Computed values

| Formula | Space group | Case | Functional | Remark | IP [eV] | observed |
|---|---|---|---|---|---|---|
| clinoenstatite (magnesium metasilicate) | P2<sub>1</sub>/c | (110) surface plane, outermost layer 2 O, subsurface 2 Mg, from the bulk band edges | HSE | - | 8.8 | - |
| MgNb<sub>2</sub>O<sub>4</sub> (011) surface | Pbcm | outermost layer 2 O, subsurface MgNb, from the bulk band edges | r²SCAN | - | 4.5 | - |
| La<sub>2</sub>WO<sub>6</sub> (100) surface | Pmn2<sub>1</sub> | outermost layer 2 O, subsurface O, La and W, from the bulk band edges | HSE | - | 7.0 | - |
| Dy<sub>3</sub>GaS<sub>6</sub> (110) surface | Cmc2<sub>1</sub> | outermost layer S, subsurface Dy, S and S, from the bulk band edges | r²SCAN | 4f levels left out | 6.1 | - |
| tellurium dioxide (010) surface | Ima2 | outermost layer O, subsurface TeO<sub>2</sub>, from the bulk band edges | HSE | - | 7.6 | - |
| stannite-type copper magnesium tin sulfide (102) surface | - | outermost layer Cu<sub>2</sub>MgSnS<sub>4</sub>, subsurface Cu<sub>2</sub>MgSnS<sub>4</sub>, from the bulk band edges | HSE | - | 6.1 | - |
| B1 sodium chloride (110) surface | - | outermost layer NaCl, subsurface NaCl, from the bulk band edges | HSE | - | 7.6 | NaCl (Fm-3m): ionisation energy 9 eV |
| krauskopfite (BaSi<sub>2</sub>O<sub>4</sub>(OH)<sub>2</sub>·2H<sub>2</sub>O) | - | (001) surface plane, outermost layer H (out of O<sub>3</sub>H), subsurface O (out of SiOH), H, SiH (out of SiOH), H, 3 O (out of O<sub>3</sub>H) and BaO, from the bulk band edges | r²SCAN | - | 7.2 | - |
| silver sulfide (010) surface | Cmcm | outermost layer S, subsurface Ag, from the bulk band edges | HSE | - | 6.6 | - |
| Ca<sub>2</sub>SiF<sub>8</sub> (110) surface | C2/m | outermost layer F, subsurface Ca, from the bulk band edges | HSE | - | 8.7 | - |
| Gd2(C3H2O6)3·6H2O | R32 | (01-12) surface, ending in O (out of HO) over H (out of HO) and CHO, from the bulk band edges | r²SCAN+rVV10 | - | 7.0 | - |
| HgCdTe<sub>2</sub> (01-18) surface | R3m | outermost layer HgTe (out of HgCdTe<sub>2</sub>), subsurface HgCdTe<sub>2</sub>, from the bulk band edges | HSE | - | 5.6 | - |
| BaSeF<sub>6</sub> (01-12) surface | R-3m | outermost layer F, subsurface 2 F, from the bulk band edges | HSE | - | 8.0 | - |
| SrGa2O4 | P21/c | (100) surface, ending in half a plane of O over half a plane of Sr, half a plane of O and O, from the bulk band edges | r²SCAN | - | 6.0 | - |
| Ag<sub>2</sub>Mg<sub>2</sub>SeO<sub>6</sub> (010) surface | C2/m | outermost layer AgMg, subsurface 2 O, from the bulk band edges | HSE | - | 4.9 | - |
| Rb<sub>2</sub>Pb<sub>4</sub>O<sub>7</sub> (01-1) surface | P-1 | outermost layer 2 Rb, subsurface O, from the bulk band edges | r²SCAN | - | 3.8 | - |
| Al(OH)<sub>2</sub>I·2H<sub>2</sub>O (010) surface | C2/c | outermost layer 2 H, subsurface 2 O, from the bulk band edges | HSE | - | 6.9 | - |
| BaSr<sub>3</sub>O<sub>4</sub> (100) surface | Pm-3m | outermost layer BaSrO<sub>2</sub>, subsurface Sr<sub>2</sub>O<sub>2</sub>, from the bulk band edges | r²SCAN | - | 2.8 | - |
| Ba<sub>3</sub>TiS<sub>5</sub> (110) surface | I4/mcm | outermost layer Ba<sub>2</sub>S<sub>2</sub>, subsurface Ba, from the bulk band edges | r²SCAN+rVV10 | - | 4.7 | - |
| SrZnNi(PO<sub>4</sub>)<sub>2</sub> (01-1) surface | P-1 | outermost layer 2 O, subsurface O, from the bulk band edges | r²SCAN+U | - | 7.5 | - |
| YSc<sub>5</sub>N<sub>6</sub> (131) surface | C2/m | outermost layer YSc<sub>5</sub>N<sub>6</sub>, subsurface YSc<sub>5</sub>N<sub>6</sub>, from the bulk band edges | HSE | - | 4.0 | - |
| NdBi<sub>2</sub>O<sub>4</sub>Cl (001) surface | P4/mmm | outermost layer a half-occupied layer of Cl, subsurface Bi, from the bulk band edges | r²SCAN | 4f levels left out | 7.1 | - |
| half-Heusler YAuSn (311) surface | - | outermost layer a half-occupied layer of Au, subsurface Y, from the bulk band edges | HSE | - | 3.1 | - |
| Cs<sub>2</sub>PSe<sub>5</sub> (001) surface | P-1 | outermost layer Se, subsurface Cs, from the bulk band edges | HSE | - | 4.7 | - |